| crystal | space group | system | functional | remark | result | measured |
|---|---|---|---|---|---|---|
| sodium plumbite | Pbcn | - | the Bethe-Salpeter equation (on r2SCAN's bands) | - | binding energy of the lowest singlet exciton by the Bethe-Salpeter equation 0.643 eV; height of the lowest singlet exciton above the lowest triplet 327.3 meV; best-polarised oscillator strength of the first bright exciton 5.1 per nm³; total oscillator strength of the first bright exciton 1.71 per nm³; separation of the lowest singlet from the first that isn't dark 7 meV; height of the first bright exciton above the lowest singlet 7 meV | - |
| PdGe2 | Pnnm | (110) surface plane | r2SCAN+rVV10 | - | work function 4.5 eV | - |
| Ti3CN2 | Immm | (010) surface plane | DFT-r2SCAN | - | surface energy 1.6 J/m² | - |
| ZnSnBi2 | I-42d | (211) surface | r2SCAN+rVV10 | - | surface energy 0.5 J/m² | - |
| calcium metavanadate | C2/m | - | DFT-r2SCAN | - | lattice thermal conductivity along a at 300 K by the Boltzmann equation in r2SCAN 2.05 W/(m K); lattice thermal conductivity along b at 300 K by the Boltzmann equation in r2SCAN 6.68 W/(m K); lattice thermal conductivity along c at 300 K by the Boltzmann equation in r2SCAN 3.47 W/(m K); free path beyond which half of the heat is carried at 300 K by the Boltzmann equation in r2SCAN 6.0 nm; mean lattice thermal conductivity with one isotope of each element at 300 K by the Boltzmann equation in r2SCAN 4.02 W/(m K); share of the heat-carrying phonons' scattering that is by four-phonon collisions at 300 K by the Boltzmann equation in r2SCAN 22.2 % | - |
| Ti2TlC MAX phase | - | - | DFT-r2SCAN | - | density 8.49 g/cm³; energy above competing phases -42 meV/atom; cohesive energy 5.45 eV/atom; states at Fermi level 0.28 per eV per atom | density = 8.59 g/cm³ (X-ray diffraction) |
| ordered Ga0.75Al0.25N | Pmn2_1 | - | DFT-r2SCAN | - | density 5.45 g/cm³; energy above competing phases 2 meV/atom; cohesive energy 4.80 eV/atom | - |
| thortveitite-type magnesium diarsenate | C2/m | - | DFT-r2SCAN | - | density 3.97 g/cm³; energy above competing phases -3 meV/atom; cohesive energy 4.69 eV/atom | density = 3.982 g/cm³ (thortveitite type, directly measured density) |
| DyAgSi | P-62m | - | DFT-r2SCAN | - | formation energy -0.6 eV per atom | - |
| wurtzite magnesium telluride | - | - | r2SCAN's bands fitted to HSE06's (with spin-orbit coupling) | - | band gap of the bands used, in HSE06 with spin-orbit coupling 3.08 eV | - |
| Mg2GaSbN4 | Pmn2_1 | - | DFT-HSE06 | - | lattice thermal conductivity in its best direction at 300 K by the Boltzmann equation in HSE06 77.44 W/(m K) | - |
| SrGe2O5 | Pbam | - | r2SCAN with independent particles and HSE06's gap, where absorption reaches 1 per μm | by direct transitions alone, 0.28 eV above the indirect gap | photon energy at which absorption reaches 1 per μm 4.49 eV | - |